Q: What does harmonic transition-state theory on r²SCAN+rVV10//rev-vdW-DF2 give for the reaction RuO(CH2CHCHCH2)* → Ru(CH2CHCHCH2)* + O* on Ru(10-15) (remark: the same calculation in rev-vdW-DF2 missed its lab check on barriers)?
A: The 300 °C reverse rate constant per site at unit coverages, log10(k/s⁻¹) is 5.6.

Q: What does DFT (r2SCAN) give for the 24 Zn atoms in amorphous InGaZnO4 with a low mass density of 4.75 g cm⁻³ (defect-free, quenched sample 6) (remark: such values missed their lab check; a learned potential made the glass)?
A: The site-averaged absolute value of C_Q for ⁶⁷Zn (all Zn sites) is 27.6 MHz, the mean absolute ⁶⁷Zn quadrupolar coupling constant C_Q over the 4 sites coordinated by 3 O atoms is 49.4 MHz and the mean absolute ⁶⁷Zn quadrupolar coupling constant C_Q over the 18 sites coordinated by 4 O atoms is 23.6 MHz.

Task: estimate the r²SCAN+rVV10 result for the reaction [C4H10O3Si]H* + HfCp(NMe2)3 → [C4H10O3Si]Hf(C5H5)(NMe2)2* + HNMe2 (HfCp(NMe2)3 = (cyclopentadienyl)tris(dimethylamido)hafnium) at a full inhibitor layer of butyltrihydroxysilane (bound by Si(nBu)(OH)3 + NH2* → SiC4H11O3* + NH3; 3.4 per nm²) on NH2/NH-terminated amorphous Si3N4 (4.3 NH2/nm², 4.3 NH/nm²) (1.16 nm² cell) (remark: not checked against measurements; its edge-sharing tetrahedra may be unusually reactive; one patch of a glass that a learned potential made; the separated products may be too high; the slab has a lower form).
Answer: overall reaction energy, separated reactants to separated products -0.70 eV

Q: What does DFT (PBEsol) give for tetragonal (P42/nmc) Hf0.5Zr0.5O2 doped with 12.5 at.% Ti (cation basis) (clamped to the polar phase's (111) plane at 0% biaxial strain, in its own lowest orientation, one quasi-random Hf14Zr14Ti4O64 cell) (remark: the same calculation in r2SCAN+rVV10 missed its lab check; the tetragonal cell is distorted, and is tetragonal only on average)?
A: The mean static dielectric constant at fixed strain is 69.8, the out-of-plane static permittivity at fixed strain, fourfold axis about 55° from the film normal is 97.9, the lowest principal static dielectric constant at constant strain is 20.7, the intermediate principal static dielectric constant (strain-clamped) is 47.5 and the largest principal static ε_r at constant strain is 141.3.

Task: estimate the LAK + Boltzmann transport result for fluorite CoSi2(110) with 8.3 O atoms per nm², deposited at random and annealed (mean of 2 samples, 120 Å² surface cell) (remark: the same calculation in r2SCAN missed its lab check on pure metals; the bare face reconstructs in this cell).
Answer: 1 − p, with p the Fuchs specularity parameter (0 for specular reflection) 0.826, direction-averaged (ρ − ρ_bulk)·d per surface of a thick film 14.52 μΩ cm nm, (ρ − ρ_bulk)·d per surface of a thick film, current parallel to [1-10] 16.05 μΩ cm nm and (ρ − ρ_bulk)·d per surface of a thick film, current parallel to [001] 12.98 μΩ cm nm

Q: What does a collision-limit estimate on r²SCAN-D4//PBE0-D3(BJ) give for the gas-phase reaction Li(dmap) → Li + dmap (dmap: 1-dimethylamino-2-propoxo) (remark: not checked against measurements)?
A: The log10 of an upper bound on the high-pressure rate constant in s⁻¹ at 200 °C is -23.8, the log10 of an upper bound on the high-pressure rate constant in s⁻¹ at 300 °C is -16.6 and the log10 of an upper bound on the high-pressure rate constant in s⁻¹ at 400 °C is -11.6.

Q: What does ωB97X-D3(BJ) give for the protonolysis reaction MoO2Cl2(g) + HI(g) → MoO2ClI(g) + HCl(g)?
A: The change in entropy from reactants to products at 298 K and 1 bar is 4.5 J/(mol K) and the reaction zero-point energy change ΔE_ZPE is 2.0 kJ mol⁻¹.

Task: estimate the DFT (r2SCAN) result for Be_i in amorphous SiO2 (charge 0, mean over cells) (remark: a learned potential made the glass; an electronic state is unsure).
Answer: Bader charge of Be at the highest-energy point of the migration path 1.01 e, total magnetic moment at the transition state of migration 0 μB, d_NN(Be) at the migration transition state 1.79 angstrom and E_strain of the glass (transition state of migration) 5.01 eV

Task: estimate the rev-vdW-DF2 result for CO on O/Mo(110) at an O precoverage of 10.7 atoms/nm² (1.12 nm² cell) (remark: this method missed its lab check on clean surfaces; the layer has a lower arrangement that the search missed).
Answer: ΔE_ads (negative for stable adsorption) -1.65 eV and coverage-induced change in adsorption energy from the clean surface (positive if weaker) 0.33 eV

Task: estimate the rev-vdW-DF2 on r²SCAN+rVV10 geometries result for single Ru atom on freestanding pristine monolayer HfS2 in the 1T phase (remark: not checked against measurements; assumes that the spin changes freely).
Answer: energy barrier for passing through the monolayer from the landing site 2.14 eV

Q: What does transition-state theory on rev-vdW-DF2//r²SCAN+rVV10 give for the reaction [C4H10O3P]H* + MoCl5 → [C4H10O3P]MoCl4* + HCl at a full inhibitor layer of butylphosphonic acid (bound by BuPO3H2 → PC4H10O3* + ½ H2; 5.4 per nm²) on clean tungsten (110) surface (1.48 nm² cell, gas at 10 Pa) (remark: not checked against measurements; each molecule is taken to wait as the bound ion; from a constrained structure, not a true saddle; the adsorbed precursor is ionized, so this holds only at about one per cell; with estimated vibrations)?
A: The Arrhenius activation energy at 400 °C, relative to the adsorbed state is 2.75 eV and the log10 of the forward rate constant from the adsorbed state (s⁻¹) at 400 °C is -9.2.

Task: estimate the HSE06-D3(BJ)//r²SCAN+rVV10 result for trimethylaluminium adsorbed on a full inhibitor layer of (dimethylamino)trimethylsilane (bound by SiMe3(NMe2) + H* → SiC3H9* + C2H7N; 2.8 per nm²) on amorphous SiO2 with 4.1 OH per nm² (1.45 nm² cell) (remark: not checked against measurements; one patch of a glass that a learned potential made; the slab has a lower form).
Answer: adsorption energy for molecular (undissociated) adsorption, negative if favorable -0.61 eV

Task: estimate the ωB97M-V//r²SCAN+rVV10 result for GaMe3 adsorbed on amorphous Al2O3 with 7.2 F per nm² (coverage 0.90 per nm², intact) (remark: not checked against measurements; one small patch, and a learned potential made the glass; the surface is metastable, as it has a lower form; at best metastable, as a reacted form is lower in r2SCAN+rVV10; a bond of the surface opens).
Answer: binding energy to the surface (negative if bound) -0.95 eV

Task: estimate the LAK + Boltzmann transport with a constant relaxation time result for Pt2CuIn (P4/mmm) (r2SCAN structure) (remark: the same calculation in r2SCAN missed its lab check on Hall coefficients for a constant mean free path).
Answer: 295 K ordinary Hall coeff. (low field, B along a, − for electrons, + for holes) 2.24 ×10⁻¹⁰ m³/C, initial slope dρ_H/dB of the ordinary Hall resistivity at 295 K for B ∥ c (negative if electron-like) 6.83 ×10⁻¹⁰ m³/C and orientation-averaged normal Hall coefficient at 295 K (low field, negative for n-type conduction) 3.77 ×10⁻¹⁰ m³/C

Q: What does r²SCAN+rVV10 on rescaled r²SCAN geometries give for a boron interstitial in rhodium silicide RhSi (Pnma) (under 1 bar each of B2H6 and H2, if no compound forms) (remark: not checked against measurements; beyond the dilute limit, so only a formal value)?
A: The log10 of the equilibrium concentration of dissolved B in atoms per host atom at 800 °C is -0.5.

Task: estimate the HSE06 on r²SCAN geometries result for boron-doped germanium (Fd-3m) with a substitutional dopant concentration of 8.1×10²⁰ cm⁻³ (1.85 at.%) (periodic array of neutral dopants, at the undoped r2SCAN lattice, no spin-orbit coupling, conduction band edge taken at L) (remark: not checked against measurements).
Answer: hole Fermi energy (E_v − E_F) with the acceptors replaced by host atoms and their holes compensated by jellium 0.367 eV

Q: What does rev-vdW-DF2 give for subsurface interstitial F under the Si-terminated Mo3Si(110) surface (1.5 F atoms/nm², most stable site 2.15 to 4.3 Å deep)?
A: The largest atomic displacement in the host lattice is 0.55 angstrom and the host-lattice strain energy is 2.04 eV.

Q: What does r²SCAN molecular dynamics give for the recoil ejection of GeH2 from the surface of hydrogen-terminated Si0.5Ge0.5 (100)-(2×1) with singly capped dimer atoms, modified by adding 3.3 × 10¹⁴ cm⁻² of HF (kick along the outward normal to the group GeH2 as a whole, which has 2 Ge-Si bonds to the surface and whose Ge lies 3.16 Å below the highest atom, 1.22 nm² cell at 0 K, one trajectory after a recoil of 6.368 eV)?
A: The peak restoring force on the GeH2 group is 3.56 eV/Å, the outward normal displacement Δz of GeH2 at the force maximum is 1.18 angstrom, the θ of ejected GeH2 (from the normal, on clearing the surface) is 29 °, the in-plane COM kinetic energy of the outgoing GeH2 as it escapes the surface is 0.02 eV, the rovibrational kinetic energy of GeH2 as it clears the surface is 0.02 eV and the total kinetic energy of the slab atoms at the moment the GeH2 comes clear is 1.56 eV.

Task: estimate the one-shot HSE06 on r²SCAN+rVV10 orbitals and geometries result for a vacuum-separated HfO2 (010) slab containing 2 cation planes and constructed from the non-centrosymmetric orthorhombic structure (space group Pca2_1) (polar axis c, with 2 × (O replaced by 2 F) on each face per 26 Å² cell) (remark: not checked against measurements; the film left that phase as it relaxed, and what it became depends on the search).
Answer: area-normalized excess energy ΔE/2A (average of both faces, relative to the crystal and free HF and H2O at 0 K) -1.457 J m⁻², E_form referenced to monoclinic P21/c bulk and free molecular HF and H2O at 0 K -1125.0 meV per cation and total-energy change per oxygen atom of the bare film replaced by 2 F, with uptake of HF and release of H2O (exothermic if negative) -2.675 eV

Q: What does rev-vdW-DF2 give for Si-terminated TaSi2(10-12) with an adlayer of NO (1.53 nm² cell) (remark: the surface itself rearranges; at best metastable in rev-vdW-DF2)?
A: The Φ at 5.2 adsorbates per nm² is 5.55 eV, the layer-averaged Bader charge of the adsorbates at a surface density of 5.2 nm⁻² is -1.74 e, the Φ at 6.5 adsorbates per nm² is 5.98 eV, the layer-averaged Bader charge of the adsorbates at a surface density of 6.5 nm⁻² is -1.84 e, the Φ at 9.2 adsorbates per nm² is 5.97 eV and the layer-averaged Bader charge of the adsorbates at a surface density of 9.2 nm⁻² is -1.66 e.

Task: estimate the RPBE + defect scattering theory result for a vanadium substitutional in Rh (Fm-3m).
Answer: dρ_0/dc (c → 0) 2.26 μΩ cm per at.%

Q: What does ωB97M(2)//PBE0-D3(BJ) give for gaseous Pd(C5Me5)2 (remark: a ground state's spin is unsure)?
A: The ΔE_ST (E_T − E_S) is 27.7 kJ mol⁻¹.

Task: estimate the ωB97M-V without VV10//ωB97X-D3(BJ) result for gaseous SnCl3(OAc) (name: (acetato)trichlorotin).
Answer: magnitude of the dipole moment 4.23 D

Q: What does HISS give for a-InGaZnO (In:Ga:Zn = 1:3:2) with one O atom replaced by Cl (at an O site originally bonded to Ga at 1.89 Å, Zn at 1.99 Å, Zn at 1.99 Å, Zn at 2.00 Å, Fermi level at the conduction band minimum, against ½Cl2 and ½O2) (remark: a learned potential made the glass; not checked against measurements; one site in one model; the ion has left its site, so it's more like an interstitial near a neutral vacancy; includes a lasting rearrangement of the glass)?
A: The energy required to form the defect in charge state -1 is 3.43 eV.